Calculated properties

## AsRhTi in P31m
GGA-PBEsol results
electronic DOS in a window of about ±0.4 eV centered on the Fermi energy: 0.727 states/eV per atom

## TiTa2NbC4 in R3m, neutral Nb-on-Ta antisite (site 1 of 2), 32-atom cell
GGA-PBEsol results
electronic DOS in a window of about ±0.4 eV centered on the Fermi energy: 0.321 states/eV per atom

## L12 GeMn₃, rhenium dopant on a manganese site (Re_Mn), 1 out of 24
r²SCAN results
electronic DOS in a window of about ±0.4 eV centered on the Fermi energy: 0.761 states/eV per atom
spin polarisation near the Fermi level: -31.86 %
total magnetization of the cell: 74.09 μ_B
maximum atom-resolved spin moment: 3.444 μ_B

## C₄HfTa₄V in R3̄m, neutral vanadium on the hafnium site, 40-atom simulation cell
GGA-PBEsol results
electronic DOS in a window of about ±0.4 eV centered on the Fermi energy: 0.375 states/eV per atom

## Nb3Au2 in I4/mmm, Mo substituting for Nb (next to 2 Au and 12 Nb), 1 in 15
GGA-PBEsol results
electronic DOS in a window of about ±0.4 eV centered on the Fermi energy: 0.626 states/eV per atom

## MnNi₅ in Fmmm, chromium dopant on a manganese site (Cr_Mn) (site 1 of 2), 1 out of 8
r²SCAN results
remark: doubtful
electronic DOS in a window of about ±0.4 eV centered on the Fermi energy: 1.037 states/eV per atom
spin polarisation near the Fermi level: -63.81 %
total magnetization of the cell: 22.38 μ_B
maximum atom-resolved spin moment: 3.611 μ_B

## Al₂Ti in Pmmn, neutral hydrogen in an interstitial position (Hᵢ), 24-atom simulation cell
DFT-LDA results
electronic DOS in a window of about ±0.4 eV centered on the Fermi energy: 0.700 states/eV per atom

## IrTa in Pmma
SCAN+rVV10 results
electronic DOS in a window of about ±0.4 eV centered on the Fermi energy: 0.721 states/eV per atom

## Fe₃Si in Fm3̄m, gold dopant on a silicon site (Au_Si), 1 out of 8
optPBE-vdW results
electronic DOS in a window of about ±0.4 eV centered on the Fermi energy: 0.968 states/eV per atom
spin polarisation near the Fermi level: -8.79 %
total magnetization of the cell: 42.66 μ_B
maximum atom-resolved spin moment: 2.530 μ_B

## AgAu₇In₂Sb₂ in C2/m, bismuth dopant on an antimony site (Bi_Sb), 1 out of 4
vdW-DF-cx results
electronic DOS in a window of about ±0.4 eV centered on the Fermi energy: 0.412 states/eV per atom

## Au₅SnY₆ in Cmmm, neutral vacant yttrium site (Va_Y) (next to 7 Au, 1 Sn and 6 Y), 36-atom simulation cell
GGA-PBEsol results
electronic DOS in a window of about ±0.4 eV centered on the Fermi energy: 0.628 states/eV per atom

## TiNbW2N4 in Amm2, O substituting for N (next to 2 Nb, 1 Ti and 3 W), 1 in 12
GGA-PBEsol results
electronic DOS in a window of about ±0.4 eV centered on the Fermi energy: 0.350 states/eV per atom

## Au₃Ga₅La₂ in P4̄m2
r²SCAN results
electronic DOS in a window of about ±0.4 eV centered on the Fermi energy: 0.436 states/eV per atom

## CoCuIrSi in F4̄3m, neutral vacant cobalt site (Va_Co), 32-atom simulation cell
HSE results
electronic DOS in a window of about ±0.4 eV centered on the Fermi energy: 0.357 states/eV per atom
spin polarisation near the Fermi level: -10.39 %
total magnetization of the cell: 8.911 μ_B
maximum atom-resolved spin moment: 1.679 μ_B

## TiSn3S4Te4 in C2, V substituting for Sn (next to 2 S and 4 Te), 1 in 6
r²SCAN results
electronic DOS in a window of about ±0.4 eV centered on the Fermi energy: 0.381 states/eV per atom

## TaSi2 in P3212, Sb substituting for Ta, 1 in 9
GGA-PBEsol results
electronic DOS in a window of about ±0.4 eV centered on the Fermi energy: 0.315 states/eV per atom